Compound, Space group, System, Method, Result
4H-silicon carbide, No. 186, "chlorine–gallium complex (Cl(C)–Ga(Si)), 4H polytype, charge +1, spin 1/2, on the hexagonal site of C and the hexagonal site of Si, about Cs symmetry, nucleus: C with 4 Si at 1.88 to 1.90 Å, 4.39 Å from the atom with the most spin", PBEsol on HSE06 geometries, A_iso(¹³C) 16.8 MHz; axial component b of the carbon-13 hyperfine tensor (A∥ = a + 2b) 1.64 MHz; net spin within the atom's Voronoi cell 0.016 electrons
cubic diamond (carbon), -, "aluminum–vacancy complex (Al(C)–V(C)), charge -2, spin 1/2, about C2h symmetry, nucleus: C with 4 C at 1.53 to 1.55 Å, 2.45 Å from the atom with the most spin, mean of 4 alike", DD-PBE0 on HSE06 geometries, A_iso(¹³C) 7.12 MHz; axial component b of the carbon-13 hyperfine tensor (A∥ = a + 2b) 1.76 MHz; net spin within the atom's Voronoi cell 0.011 electrons
sapphire (alumina), -, "carbon–zinc complex (C(O)–Zn(Al)), charge -1, spin 1, about C1 symmetry, nucleus: C with 3 Al at 1.91 to 2.07 Å and 1 Zn at 2.14 Å, part of the defect and with the most spin", HSE06 hybrid DFT, A_iso(¹³C) 22.5 MHz; axial component b of the carbon-13 hyperfine tensor (A∥ = a + 2b) -34.2 MHz; net spin within the atom's Voronoi cell 1.414 electrons; Ns↑ − Ns↓ in the atom's PAW sphere 0.032 electrons; atomic p spin population ρp (PAW sphere) 0.742 electrons